{"compound": "ZnFeSb2", "space_group": "P-3m1", "method": "DFT-r2SCAN", "DOS(E_F) (with SOC) [per eV per atom]": 0.56}